Compound; Case; Theory; Remark; Result
bare molybdenum(110); "MoCl5 adsorbed on a full inhibitor layer of hexanethiol (bound by HexSH → C6H13* + S* + ½ H2; 2.6 per nm²), 1.54 nm² surface unit cell"; r²SCAN+rVV10; the adsorbed precursor is ionized, so this holds only at about one per cell; "shortest distance from the molecule's Cl to an inhibitor's H 2.38 Å; height of the precursor's Mo above the undisturbed layer's top heavy atom -0.8 Å; net Bader charge of the adsorbed molecule -0.85 e"
dried amorphous SiO2, with strained, exposed Si and 1.4 free OH per nm²; "HfCl4 adsorbed on a full inhibitor layer of aniline (bound by aniline → C6H6N* + H*; 1.4 per nm²), 1.45 nm² cell"; r²SCAN+rVV10; "one patch of a glass that a learned potential made; the slab has a lower form"; "shortest distance from the molecule's Cl to an inhibitor's H 2.52 Å; shortest distance from the molecule's Hf to the surface's O 2.30 Å; height of the precursor's Hf above the undisturbed layer's top heavy atom -0.9 Å; net Bader charge of the adsorbed molecule -0.06 e"
bare tungsten(110); "trichloro(cyclopentadienyl)hafnium adsorbed on a full inhibitor layer of acetic acid (bound by AcOH → C2H3O2* + ½ H2; 7.4 per nm²), less one molecule per cell,, 1.48 nm² surface unit cell"; r²SCAN+rVV10; a better pose may have been missed; "shortest distance from the molecule's Cl to an inhibitor's H 2.90 Å; height of the precursor's Hf above the undisturbed layer's top heavy atom 4.0 Å; net Bader charge of the adsorbed molecule -0.05 e"
bare Pt(111); "MoCl5 adsorbed on a full inhibitor layer of trimethoxy(propyl)silane (bound by Si(nPr)(OMe)3 → SiC6H15O3* + ½ H2; 1.8 per nm²), 1.67 nm² cell"; r²SCAN+rVV10; "it binds more strongly between the inhibitors; the adsorbed precursor is ionized, so this holds only at about one per cell"; "shortest distance from the molecule's Cl to an inhibitor's H 2.72 Å; height of the precursor's Mo above the undisturbed layer's top heavy atom 1.2 Å; net Bader charge of the adsorbed molecule -0.74 e"